formula & symmetry & functional & density of states within about 0.2 eV of the Fermi level [states/eV per atom] & shear modulus (Hill average) [GPa] & Young's modulus (Hill average) [GPa] & Poisson's ratio (Hill average) & longitudinal speed of sound in a polycrystal [km/s] & transverse speed of sound in a polycrystal [km/s] \\
\hline
Ta-W-Ti-Nb compound TaW2Ti4Nb2 & C2/m, no. 12 & PBEsol & 1.382 & 56.50 & 152.8 & 0.352 & 4.888 & 2.335 \\